Calculated properties

At the one-shot HSE06 on r2SCAN+rVV10 orbitals and geometries level, a freestanding HfO2 membrane with (011) faces and 8 cation layers, derived from the monoclinic P21/c polymorph (peroxide-type oxygen adsorption on both sides, 3 O per side per 37 Å² cell) (remark: not checked against measurements; the k-mesh can miss a band edge) shows an electron affinity from the bulk band edge for the surface with the higher vacuum level of 3.96 eV and an EA (bulk band edge, lower-vacuum-level surface) of 2.72 eV.
At the HSE06 on r2SCAN+rVV10 geometries level, a free-standing (100) slab of polar orthorhombic (Pca21) ZrO2 with 8 cation layers (polar along c, each face carrying 2 × 2 F in place of 2 O per 26 Å²) (remark: not checked against measurements; the k-mesh can miss a band edge) shows a bulk-referenced electron affinity (average of the two surfaces) of 4.75 eV.
At the one-shot HSE06 on r2SCAN+rVV10 orbitals and geometries level, a freestanding Hf0.5Zr0.5O2 membrane with (110) faces and 8 cation layers, derived from the monoclinic P21/c polymorph (clean slab, Hf planes alternating with Zr planes, in-plane lattice optimized, areas referred to the as-cut slab) (remark: not checked against measurements; the k-mesh can miss a band edge) shows a bulk-referenced electron affinity (average of the two surfaces) of 1.43 eV.